gas-phase reaction CoCp(chd) + NH3 → Co(NH2)(chd) + CpH, chd: 1,3-cyclohexadiene by transition-state theory on CCSD(T)//PBE0-D3(BJ) (remark: not checked against measurements; the saddle lies below the separated products; a ground state's spin is unsure; a large T1 diagnostic; the products need a change of spin; the barrier from the reactants' complex may be much higher) => decadic logarithm of the rate per molecule (s⁻¹) at T = 200 °C with 100 Pa of the co-reactant -21.1, decadic logarithm of the rate per molecule (s⁻¹) at T = 300 °C with 100 Pa of the co-reactant -16.9, decadic logarithm of the rate per molecule (s⁻¹) at T = 400 °C with 100 Pa of the co-reactant -14.0
Si, Mn_Si, charge +1, spin 1, about Td symmetry, nucleus: Si with 4 Si at 2.36 Å, 7.69 Å from the atom with the most spin, mean of 12 alike by PBEsol on HSE06 geometries (remark: may be spin-contaminated) => atomic spin population (Voronoi partitioning) -0.007 electrons
initially bare MgO(100) after substitution of 5.7 O per nm², each by 2 Cl, surface unit cell of 1.41 nm² by r²SCAN+rVV10 (remark: a rebuilt layer, which a real surface needn't reach) => mean QTAIM (Bader) atomic charge of added Cl bonded to 3 Mg -0.88 e, mean Cl-Mg bond distance for added Cl coordinated to 3 Mg 2.547 Å
bare Ru(0001), band of the antisymmetric C-H stretch of CH3 bonded to C (2 modes per cell) at the reacting site after the step EtSH → SEt* + H* (EtSH dissociates at a bond to H), 1.0 nm² cell by rev-vdW-DF2 (remark: not checked against measurements; the product may have lower forms) => surface-normal component of the infrared intensity per cell 5.1 km/mol
gas-phase reaction TaCl4(NEt2) → TaHCl4 + EtN=CHMe by PBE0-D3(BJ) => imaginary frequency of the transition state (absolute value) 331 cm⁻¹, internuclear distance of the partially broken C-H bond in the activated complex 1.954 Å, internuclear distance of the partially broken Ta-N bond in the activated complex 2.269 Å, length of the incipient Ta-H bond at the first-order saddle point 1.796 Å
gaseous SbMe2(NHMe), name: dimethyl(methylamido)antimony by r²SCAN-D4//ωB97X-D3(BJ) (remark: not checked against measurements; the ion is at best metastable) => adiabatic electron affinity -0.51 eV, vertical electron detachment energy of the anion 0.58 eV
clean Cu(111), reaction [C2H5O]* + Hf(MeCp)2Me(OMe) → Me* + [C2H5O]Hf(MeCp)2(OMe) (Hf(MeCp)2Me(OMe) = methoxo(methyl)bis(methylcyclopentadienyl)hafnium) at a full inhibitor layer of ethanol (bound by EtOH → C2H5O* + ½ H2; 4.7 per nm²), 1.48 nm² surface unit cell by rev-vdW-DF2//r²SCAN+rVV10 (remark: not checked against measurements; the separated products may be too high) => overall energy change of reaction from isolated reactants to isolated products -0.33 eV
the reaction Co(acac)2(g) + 3 AlH(CH3)2(g) → CoAl(s) + 2 AlH2(CH3)(g) + 2 CH2CCHCCH(g) + 4 CO(g) + 17/2 H2(g), acac: acetylacetonate by optB88-vdW//rev-vdW-DF2 (remark: this method missed its lab check, putting depositions too far uphill) => reaction energy without zero-point or thermal corrections 14.80 eV, free energy of reaction, ΔGr, at 200 °C and a partial pressure of 1 bar for each gas 4.57 eV, free energy of reaction, ΔGr, at 300 °C and a partial pressure of 1 bar for each gas 2.88 eV, free energy of reaction, ΔGr, at 400 °C and a partial pressure of 1 bar for each gas 1.18 eV
surface step CH₂CH* + O* → CH₂C* + OH* on the (111) face of molybdenum by harmonic transition-state theory on RPBE//rev-vdW-DF2 => common logarithm of the rate constant of the forward reaction in s⁻¹ per site, at 200 °C and unit coverages 5.7, common logarithm of the rate constant of the forward reaction in s⁻¹ per site, at 300 °C and unit coverages 7.0, common logarithm of the rate constant of the forward reaction in s⁻¹ per site, at 400 °C and unit coverages 8.0, log10 of the site-normalized backward rate constant in s⁻¹ at unit coverages, 300 °C 6.6
clean (001) face of TiSi₂ in the C54 structure, surface Ti atom (bonded to 8 Si, and to N of the adsorbate; level with the adsorbate-free surface's top heavy atom) beside intact adsorbed pyridine, areal coverage of 0.64 per square nanometer by PBEsol ΔSCF on r²SCAN+rVV10 geometries (remark: its lab check passed, but had no case like this; the thin slab distorts; the surface is metastable, as it has a lower form) => ΔEB(Ti 2p3/2) relative to the substrate line 0.55 eV
electron-impact fragmentation of CFClBr gas into the cation CFBr⁺ and the atomic anion Cl⁻ by PBE0-D3(BJ)//ωB97X-D3(BJ) (remark: not checked against measurements) => 0 K thermochemical threshold energy 8.96 eV
a free-standing (10-10) film of 6 cation layers cut from wurtzite (P63mc) ZnO, 2×1 cell, with 5 H2O taken up on each face per 34 Å² cell by r²SCAN+rVV10 (remark: not checked against measurements; some molecules are loosely bound and turn easily; sensitive to the arrangement of H; the k-mesh can miss a band edge) => average ionization potential of the two surfaces 6.37 eV, χ (mean of both faces) 4.81 eV, computed band-gap energy (counting any surface states) 1.55 eV
bare bixbyite In2O3(111), reaction In* + 3 HCl(g) + 2 THF(g) → In vacancy holding 3 H + InCl3(THF)2(g) at a top In atom (originally bonded to 5 O), 1.78 nm² cell by rev-vdW-DF2//r²SCAN+rVV10 (remark: not checked against measurements) => overall reaction energy, normalised to the number of atoms removed -2.95 eV
surface reaction AlFI₂_ads → AlI₂_ads + F_ads on RhAl(110), Al/Rh termination by harmonic transition-state theory on r²SCAN+rVV10//rev-vdW-DF2 (remark: the same calculation in rev-vdW-DF2 missed its lab check on barriers; a bond is so stretched that an adsorbate may be little more than its pieces; only an estimate, as no saddle converged) => log10 of the forward rate constant in s⁻¹ at 200 °C -3.4, log10 of the forward rate constant in s⁻¹ at 300 °C -0.6, log10 of the forward rate constant in s⁻¹ at 400 °C 1.3
rutile-type TiO₂, fully strained epitaxial (111) film on IrO₂, monoclinic Cm phase, ideal rutile axes, a ≤ b by GGA-PBEsol (remark: not checked against measurements; functionals disagree on whether it's polar; its symmetry isn't settled; undoped rutile TiO2 comes out much too soft) => average Ti polar off-centering along a 0.002 Å, avg. Ti polar shift ∥ b 0.002 Å, average polar shift of Ti in the c direction 0.007 Å
polar o-Hf₀.₅Zr₀.₅O₂ with 9.38% of the cations replaced by Ti, σ = 0, single SQS configuration, Zr₁₅Hf₁₄Ti₃O₆₄ by r²SCAN+rVV10 => volume per cation site 33.18 Å3, mean displacement of the anions along the polar axis from the cubic fluorite positions 0.269 Å